Crystal & Symmetry & Case & Method & Result \\
\hline
cadmium tin antimonide CdSnSb2 & R3m, No. 160 & ε_[1-100] = -0.75%, uniaxial & DFT-LDA & V/N 33.3 Å^3/atom \\
yttrium scandium nitride YSc2N3 & C2/m, No. 12 & (001) biaxial strain, ε∥ = +1.5%, ε⊥ = 0 & PBE0 & calculated energy gap 1.61 eV \\
Ga6P4SbAs & Cm, No. 8 & - & r2SCAN meta-GGA & V/N 21.9 Å^3/atom \\
copper zinc tin oxide Cu2ZnSnO4 & P-3m1, No. 164 & (0001) plane strained biaxially by -2.4% & rigid-ion Morse (force field) & total energy per atom referenced to zero strain 11.40 meV atom⁻¹; avg. in-plane stress (+ = tension) -6.061 GPa \\